Simulation summary

PBEsol gives the ordered Mg0.5Cd0.25Zn0.25S(010) surface (Cm) (6.0 Å film) an EA of 3.46 eV.

r²SCAN gives Cu substituting for Ru in RuN2 (Pnnm) (1 in 8) a DOS near E_F (about ±0.4 eV) of 0.407 states/eV per atom.

r²SCAN predicts that Ti2CuAl3 (P6_3/mmc) has a net magnetic moment μ of 0.29 Bohr magnetons per atom.

WC gives the FeCu2Al4(101) surface (I4/mmm) (3.8 Å film) an electron work function of 4.29 eV.

HSE06 predicts that the CoNi3Cu2(0001) surface (P-3m1) (6.1 Å film) (remark: doubtful) has an electron work function of 5.14 eV.

r²SCAN predicts that the Ag_Ti^0 defect (next to 4 Ag and 8 Ti) in Ti4AuAg (P4/mmm) (24-atom cell) has an average outward breathing displacement of the defect's nearest neighbours of 0.007 Å and a largest atomic shift in the host crystal of 0.072 Å.

PBEsol gives In4GaScN6 (Pmm2) a mixing enthalpy with respect to Pmm2 Ga5ScN6 and Pmm2 In5ScN6 of 11.16 meV atom⁻¹ and a harmonic average of the effective mass of holes over crystal directions of 0.241 m₀.

r²SCAN predicts that Bi substituting for Ba in cubic BaZrO3 (Pm-3m) (1 in 8) (remark: doubtful) has a M_tot per cell of 0.181 μ_B and a maximum atom-resolved spin moment of 0.038 μ_B.

PBEsol gives the TiTaPtAl3(110) surface (Amm2) (8.2 Å film) a surface energy γ of 2.21 J/m2.

PBEsol gives TbTi2Ga4 (I4/mmm) a DOS near E_F (about ±0.2 eV) of 1.710 states/eV per atom, a spin polarization around the Fermi energy of -53.42 % and a maximum atom-resolved spin moment of 5.939 μ_B.

r²SCAN gives the Se_I defect (site 2 of 2) in Cs4AgI3 (Cmmm) (1 in 12) a length of lattice vector a of 11.03 Å, a b of 15.45 Å, a length of lattice vector c of 5.409 Å, an average distance from the dopant site to its 6 nearest neighbors of 3.644 Å and a relative change in volume per atom of -1.253 %.

r2SCAN+rVV10 predicts that Sc2RhGa3 (P6_3/mmc) has a volume of 16.5 Å3/atom.

r²SCAN predicts that La2Zn7Ga (P-4m2) has a length of lattice vector a of 4.343 Å and a length of lattice vector c of 10.28 Å.

r2SCAN+SOC gives the YAlSi(110) surface (I4_1md) (5.7 Å film) (remark: doubtful: it includes the strain energy of another functional's geometry) a surface energy γ of 1.18 J/m2.

LDA gives the V_Zn^0 defect in LaAg3Zn2 (P6/mmm) (36-atom cell, from the pure elements) (remark: doubtful: it includes the strain energy of another functional's geometry) a defect formation energy of 1.26 eV.

r²SCAN predicts that ordered Hf0.5Ti0.5S2 (P2_1) has a calculated minimum direct band gap of 0.903 eV.